According to RPBE ΔSCF on r2SCAN+rVV10 geometries, a Pt atom (bonded to 4 C, and to Ta of the surface) of intact adsorbed Pt(MeCp)Me3 on uncovered, distorted (100) face of TaN in its cubic phase (adsorbed at an areal density of 0.65/nm²) (remark: its lab check passed, but had no case like this; the thin slab distorts; the surface is metastable, as it has a lower form; partly dissociated, with a bond stretched by over 18%; the slab is probably too thin, so it may be 0.4 eV off; its calibration, in a metal, may not carry over; less sure for a transition metal in a compound) has a BE(Pt 4f7/2) relative to the Fermi edge with single-line experimental calibration of 72.88 eV.

According to r2SCAN ΔSCF on r2SCAN+rVV10 geometries, a surface Pt atom (bonded to 9 Pt, and to C of the adsorbate; 1.0 Å below the adsorbate-free surface's top heavy atom; one of 2 alike) beside the adsorbed product of the step Ru(dmbd)(CO)3 → Ru(dmbd)(CO)2* + CO* (dmbd = 2,3-dimethylbutadiene) on (2×2)-O_fcc/Pt(111) at θ_O = 0.25 (adsorbed at an areal density of 0.94/nm²) (remark: its lab check passed, but had no case like this; the program warned about the relaxation's electronic state; the product may have lower forms) has a BE(Pt 4f7/2) relative to the Fermi edge with single-line experimental calibration of 71.41 eV, a ΔE_B(Pt 4f7/2) relative to the substrate line of 0.35 eV, a Pt 4f7/2 XPS shift due to initial-state effects, measured from the substrate's own peak of -0.13 eV and a Pt 4f7/2 final-state shift vs. the substrate line of 0.48 eV.